Computed values

bare Ru(0001), ordered monolayer of the thiol C8H18S (R-SH → RS* + ½ H2, R = octyl), 5.29 molecules per nm², 1 per cell | BEEF-vdW on rev-vdW-DF2 geometries (remark: not checked against measurements) | energy change per molecule on reaction of the gas with the uncoated surface (negative if energy is released) -2.01 eV | work function of the surface without the monolayer 5.23 eV
clean W(110) single-crystal surface, ordered monolayer of the carboxylic acid C13H10O2 (R-COOH → RCOO* + ½ H2, R = biphenyl-4-yl), 3.54 molecules per nm², 1 per cell | rev-vdW-DF2 (remark: not checked against measurements; a carboxylate has bent over, and binds through its carbon too) | energy change per molecule on reaction of the gas with the uncoated surface (negative if energy is released) -2.76 eV | ΔE_rxn per unit area (vs uncoated surface + gas, negative if exothermic) -9.8 eV/nm²
H-terminated Si(100)-(2×1) (one H per dimer atom), ordered monolayer of the alkyne C8H6 (Si-H* + R-C≡CH → Si-CH=CHR*, R = phenyl), 3.38 molecules per nm², 2 per cell | BEEF-vdW on rev-vdW-DF2 geometries (remark: not checked against measurements) | energy change per molecule on reaction of the gas with the uncoated surface (negative if energy is released) -2.15 eV
clean Cu(100) single-crystal surface, ordered monolayer of the amine C18H39N (R-NH2 → RNH2*, R = octadecyl), 4.51 molecules per nm², 2 per cell | optB88-vdW on rev-vdW-DF2 geometries (remark: not checked against measurements) | energy change per molecule on reaction of the gas with the uncoated surface (negative if energy is released) -2.75 eV
clean AlN(10-10) surface, ordered monolayer of the thiol C18H38S (R-SH → RS* + H*, R = octadecyl, H* on a surface anion), 2.59 molecules per nm², 2 per cell | r²SCAN+rVV10 on rev-vdW-DF2 geometries (remark: not checked against measurements) | energy change per molecule on reaction of the gas with the uncoated surface (negative if energy is released) -4.62 eV
clean Mo(110) single-crystal surface, ordered monolayer of the thiol C18H38S (R-SH → RS* + ½ H2, R = octadecyl), 4.09 molecules per nm², 2 per cell | optB88-vdW on rev-vdW-DF2 geometries (remark: not checked against measurements) | energy change per molecule on reaction of the gas with the uncoated surface (negative if energy is released) -4.47 eV
bare Cu2O(111), ordered monolayer of the phosphonic acid C4H11O3P (R-PO(OH)2 → RPO3H* + H*, R = butyl, H* on a surface anion), 4.84 molecules per nm², 3 per cell | optB88-vdW on rev-vdW-DF2 geometries (remark: not checked against measurements; a non-stoichiometric surface may be more stable; not every molecule is bonded to the surface; protons moved, so the layer isn't quite the equation's product; includes a rearrangement of the surface) | energy change per molecule on reaction of the gas with the uncoated surface (negative if energy is released) -2.48 eV
clean TiN(100) surface, ordered monolayer of the phosphonic acid C10H6F17O3P (R-PO(OH)2 → RPO3H* + ½ H2, R = 1H,1H,2H,2H-perfluorodecyl), 3.74 molecules per nm², 2 per cell | BEEF-vdW on rev-vdW-DF2 geometries (remark: not checked against measurements) | energy change per molecule on reaction of the gas with the uncoated surface (negative if energy is released) -3.41 eV | work function of the surface without the monolayer 3.14 eV